Calculated properties

DFT (PBE) run on HfO2 [P42/nmc], +3% biaxial strain in the (001) plane finished: calculated band gap = 4.11 eV [observed: HfO2 (phase not stated): band gap = 6.0 eV (gate dielectric)]
PBE0@PBE run on monoclinic ordered Mg0.875Zn0.125O [P2/m], pressure: 3 GPa finished: calculated band gap = 6.35 eV
DFT (PBE) run on Na2FeO4 [Cmcm], -2.4% biaxial strain in the (001) plane finished: calculated band gap = 0.61 eV
GW (G₀W₀@PBE) run on marcasite-type RuP2 finished: calculated band gap = 0.69 eV [observed: optical gap = 0.8 eV (single crystal, 298 K, contains 0.85 wt% Sn from flux, optical absorption edge)]
hybrid DFT (HSE06) run on Pb2HfTiO6 [P4/mmm] finished: calculated band gap = 2.86 eV
DFT (r2SCAN) run on B2 FeTi, biaxial ε∥ = +1.2%, (001) plane finished: calculated band gap = 0.00 eV [observed: unstrained FeTi (CsCl type, Pm-3m): band gap = 0 eV (a metal, no gap)]
GLLB-SC run on tetragonal NaC [I41/acd] finished: calculated band gap = 6.36 eV
PW91 run on AgP2BiSe6, 2D sheet, in-plane strain: +1.5%, biaxial finished: calculated band gap = 1.36 eV
AM05 run on Mn6InGaC2 [P4/mmm] finished: calculated band gap = 0.00 eV
hybrid DFT (HSE06) run on monoclinic AlScO3 [Cm], -2.4% uniaxial deformation along [100] finished: calculated band gap = 4.98 eV
DFT (PBE) run on rhombohedral BiNaO3 [R3c], at the lattice parameters of NaNbO3 finished: calculated band gap = 0.99 eV [observed: unstrained BiNaO3 (R-3): band gap = 2.62 eV]
RPBE+D3 run on trigonal GaInNAs [P3m1] finished: calculated band gap = 0.00 eV
HSE06@PBE run on orthorhombic Sn2PbBaO6 [Pmm2] finished: calculated band gap = 2.22 eV
GW (G₀W₀@PBE) run on trigonal Al3GaB2N6 [P3m1] finished: calculated band gap = 5.03 eV
LAK run on rhombohedral Ga2In2N3As [R3m] finished: calculated band gap = 0.00 eV
HSEsol run on Li3SbO4 [I4/mmm], +2.4% biaxial strain in the (001) plane, other dimensions held finished: calculated band gap = 3.33 eV